Simulation summary

At the the study of adsorption in HSE06+D4 (starting from r2SCAN's structures) level, the MoCs₃O₅ (0 1 1) surface (space group Ibam, no. 72) shows a hydrogen adsorption energy E_ads at the HSE06-D4 level of -2.82 eV. At the r2SCAN+U level, FeGeO3 (space group P1) shows a net spin moment of 0.00 μB per atom. According to the study of doping limits (r2SCAN, against HSE06's band edges), AlLaN₂ (space group I4̄2d, no. 122) has an n-type doping limit below the conduction band minimum of 1.33 eV. According to r2SCAN, the Ti₄Au₂N₃ (0001) surface (space group P3̄m1, no. 164) has a molecular H₂O adsorption energy (DFT, r2SCAN) of -0.27 eV. According to r2SCAN+rVV10, Mg₂GeTe₂Se₂ (space group C2, no. 5) has a cell volume per atom of 29.3 Å³/atom. At the LAK level, Al₂Be₁₃Si₁₃P₂₈ (space group P1, no. 1) shows a ΔE_f of -0.45 eV atom⁻¹. At the r2SCAN level, NiCa₂Si₃ (space group C222₁, no. 20) shows a modulus of elasticity in shear of 51 GPa and an E of 126 GPa. At the r2SCAN level, the Pt₈Ba₂Rb (101̄7) surface (space group R3m, no. 160) shows a surface formation energy of 1.02 J m-2.